Calculations on a vacuum-separated ZrO2 (111) slab containing 3 cation layers and constructed from the monoclinic structure (space group P21/c) (with 4 × (O replaced by 2 F) on each face per 49 Å² cell) with r2SCAN+rVV10 (remark: not checked against measurements) yield a distance between cation planes 1 and 2, counting inward from the surface (average of top and bottom faces) of 2.849 Å.